Calculated properties

Formula & Symmetry & System & Functional & Remark & Result \\
\hline
Mg2V3O8 & C2/m & +3% biaxial strain in the (001) plane & MACE-MPA-0 (machine-learned potential) & - & volume per atom 11.3 Å^3/atom \\
LuVPO & Pmma, No. 51 & ε$_{biax}$ = +2% in the (100) plane & HSEsol & - & net magnetic moment μ 0.00 μ_B/atom \\
Hf$_2$RuPdP$_2$ & Ama2, No. 40 & - & LAK & doubtful: it includes the strain energy of another functional's geometry & energy difference ΔE with respect to the I$\bar{4}$2d ordered configuration 5.196 meV atom⁻¹ \\
Na$_4$CsH$_5$ & R$\bar{3}$m, No. 166 & - & r²SCAN & - & formation energy from the elements -0.22 eV atom⁻¹ \\
BaZnGa$_2$Ge & C2, No. 5 & - & OFR2 & doubtful: it includes the strain energy of another functional's geometry & energy difference ΔE with respect to the I$\bar{4}$m2 ordered configuration -10.79 meV atom⁻¹ \\
BeZnSeTe & Pmm2, No. 25 & ε$_{biax}$ = -1% in the (010) plane & TASK & - & computed band gap E$_g$ 2.57 eV \\
YGaAl$_2$N$_4$ & C2/m, No. 12 & - & r²SCAN & - & volume per atom 10.2 Å^3/atom \\
Ag$_2$CdCl$_4$ & C2/m, No. 12 & with the lattice vectors of K$_2$CdCl$_4$ & PBEsol+D3(BJ) & - & hole effective mass (harmonic mean over directions) 0.912 m_0 \\